Computed values

[r2SCAN meta-GGA] GaN: bulk modulus = 194 GPa; vs measured: bulk modulus 188 GPa (hexagonal)
[HSE06+D3] Te2As2S, sheet, two layers, parallel, Te over Te: ionization energy = 5.02 eV
[RPA@r2SCAN] NbS2 in R-3m: energy of formation = -1.18 eV/atom; vs measured: NbS2 (phase not stated): formation enthalpy -356 kJ/mol (298.15 K)
[r2SCAN+D3(BJ)] Cs2LuScTe4 in R-3m, #166, periodic 2/2 multilayer: volume = 36.5 Å³/atom
[DFT (PBEsol)] NbRuO4 in Cmmm, 1 + 1 superlattice: theoretical band gap = 0.00 eV
[OFR2] CaIrO3 in Cmcm, #63 (remark: doubtful: it includes the strain energy of another functional's geometry): energy of formation = -1.80 eV/atom
[LAK] CuAuNiSn2 in P3m1: theoretical band gap = 0.00 eV
[PET-OMat-S (machine-learned potential)] ordered PbMgSnTe1.5Se1.5 in Pm, #6, periodic 1/1 multilayer: energy of formation = -0.58 eV/atom
[DFT-LDA] Ba2HFI2 in P21/m, #11, periodic 2/2 multilayer: energy of formation = -2.53 eV/atom
[DFT (PBEsol)] Ta2VRu in P4/mmm, #123: density of states within about 0.4 eV of the Fermi level = 0.596 states/eV per atom
[DFT (PBEsol)] ordered NbSe0.5S0.5 in Pmm2, #25, periodic 3/3 multilayer: density of states within about 0.4 eV of the Fermi level = 0.624 states/eV per atom
[SevenNet-l3i5 (machine-learned potential)] Zr2Mn2Zn6CuHg in R3m, #160, periodic 2/2 multilayer: energy of formation = -0.08 eV/atom